DFT results

| Formula | Space group | Case | Method | Remark | Formation energy [eV] |
|---|---|---|---|---|---|
| 3C-SiC | F$\bar{4}$3m | neutral fluorine interstitial ($\mathrm{F_{i}}$), 54-atom simulation cell, Si-rich chemical potentials | PBEsol | doubtful: it includes the strain energy of another functional's geometry | 2.50 |
| ordered Ge$_{0.7}$Si$_{0.3}$ | Cm | neutral missing silicon atom ($\mathrm{v_{Si}}$) (site 1 of 2), 30-atom simulation cell, Ge-rich chemical potentials | PBE | doubtful: it includes the strain energy of another functional's geometry | 2.03 |